Computed values

compound, space group, theory, transport spin polarisation Pt [%], rms Fermi velocity [10⁵ m/s], smallest principal value of the plasma frequency tensor [eV], ρ × λ [10⁻¹⁶ Ω m²], resistivity times electron mean free path along the axis where the product is smallest [10⁻¹⁶ Ω m²], resistivity scaling figure of merit ρ0 × λ (worst axis) [10⁻¹⁶ Ω m²]
Cu2Sb-type manganese aluminum germanide, No. 129, r²SCAN+rVV10, 42, 4.93, 3.58, 19.6, 18.7, 20.2
ScMnGe, P-62m, r²SCAN+rVV10, 0.00, 1.43, 0.73, 44.0, 19.7, 115.3